Cu2Co2PtNi [P4/mmm, No. 123], +1% biaxial strain in (001), no Poisson relaxation by SevenNet-l3i5 (machine-learned potential) -> lowest zone-centre optic mode frequency (negative when imaginary) 76.41 cm-1
BaHgO2 [P63/mmc] by DFT-PBEsol -> enthalpy of formation -1.7 eV atom⁻¹
Gd2Si2O7 (gadolinium pyrosilicate) [C2/m, No. 12], under 5 GPa by rigid-ion Morse (force field) (remark: without LO-TO splitting) -> highest phonon wavenumber at q = 0 (without LO–TO splitting) 1009 cm-1
BaPd2Ag4 [I4/mmm, No. 139] by SOGGA -> V/N 19 Å³ per atom
CsAcS2 [P6_3/mmc, No. 194] by DFT (LDA) -> reciprocal of the direction-averaged inverse hole effective mass 1.089 m_e, Hill-averaged shear modulus GH 20.22 GPa, polycrystalline Young's modulus (Hill) 52.07 GPa, single-crystal elastic constant C11 70.89 GPa, single-crystal elastic constant C12 29.73 GPa
HfPtS2 [R-3m, No. 166] by DFT (r2SCAN) (remark: without LO-TO splitting) -> highest phonon wavenumber at q = 0 (without LO–TO splitting) 460 cm-1
Co2Sn3 [P-3m1], on the lattice of Co2In3 by AM05+SOC -> computed bandgap 0.0 eV
AlSb (aluminum antimonide) [P6_3/mmc, No. 194], +2% (0001) biaxial strain by HSEsol (remark: doubtful) -> strain energy 5.764 meV atom⁻¹
PbTe (lead telluride) [P6_3/mmc, No. 194] by hybrid DFT (HSE06) -> cell parameter a 4.531 angstrom, length of lattice vector c 7.915 angstrom, volumetric mass density 7.901 g/cc, mean nearest-neighbor separation 3.280 angstrom, shortest Te–X distance (X in the first shell) 3.280 angstrom, d_max from Te to its first coordination shell 3.280 angstrom [observed: PbTe (Fm-3m): density 8.16 g/cm³ (given as specific gravity)]
ordered MgS0.5Te0.5 [R3m, No. 160] by hybrid DFT (HSE06) (remark: without LO-TO splitting) -> highest phonon wavenumber at q = 0 (without LO–TO splitting) 374 cm-1
NbAl2Mn3 [P4/mmm, No. 123] by PET-OMat-S (machine-learned potential) (remark: without LO-TO splitting) -> highest phonon wavenumber at q = 0 (without LO–TO splitting) 320 cm-1
Sc2In3AlN6 [Cmmm, No. 65] by DD-PBE0 -> computed bandgap 1.6 eV
ordered Zr0.5Ti2.5GaN [Amm2, No. 38] by hybrid DFT (HSE06) -> electronic density of states near the Fermi level (within about 0.2 eV) 0.398 states/eV per atom
WRuCoNi [Pmmm, No. 47], +2% (001) biaxial strain by DFT (r2SCAN) -> V/N 13 Å³ per atom
SrMg2Y [P4/mmm, No. 123] by WC+SOC -> electronic density of states near the Fermi level (within about 0.2 eV) 1.060 states/eV per atom, Fermi velocity averaged over the Fermi surface 2.618 10⁵ m/s
ordered Ti2CoAl2.5Ga0.5 [I4/mmm, No. 139] by DFT-PBEsol -> electronic density of states near the Fermi level (within about 0.4 eV) 0.743 states/eV per atom, spin polarisation in the vicinity of the Fermi level -0.79 %, Hill-averaged shear modulus GH 85.56 GPa, polycrystalline Young's modulus (Hill) 212.6 GPa, maximum zone-centre vibrational frequency of the computational cell 368.9 cm-1, maximum local spin moment 0.130 μ_B
GaB2N2P [I-4m2, No. 119] by PET-OMAD-S (machine-learned potential) -> bulk elastic modulus 202 GPa
GaVO4 (gallium vanadate) [I-4, No. 82] by DFT-PBEsol -> bulk elastic modulus 9 GPa
Li5CuO4 [C2/m, No. 12] by r2SCAN+D3(BJ) -> enthalpy of formation -1.8 eV atom⁻¹
Eu2PdPtGe6 [Amm2, No. 38] by PET-OMat-S (machine-learned potential) -> V/N 21 Å³ per atom
BaSrLaNbO6 [Cm, No. 8] by DFT (r2SCAN) (remark: doubtful: the cell and its end members may not have kept one structure) -> enthalpy of mixing ΔH_mix from the C2/m end members Ba2LaNbO6 and Sr2LaNbO6 5.012 meV atom⁻¹
Ti2NiAg [P4/mmm], on the lattice of Sc2NiAg by rSCAN -> electronic density of states near the Fermi level (within about 0.2 eV) 0.993 states/eV per atom, Fermi velocity averaged over the Fermi surface 2.568 10⁵ m/s, spin polarisation in the vicinity of the Fermi level 10.89 %, maximum local spin moment 0.928 μ_B
Sr4GeTeI2 [P2/m, No. 10] by PET-OMAD-S (machine-learned potential) -> enthalpy of formation -1.4 eV atom⁻¹
CaMg3Sc2Ag6 [I4mm] by DFT-PBEsol -> enthalpy of formation -0.3 eV atom⁻¹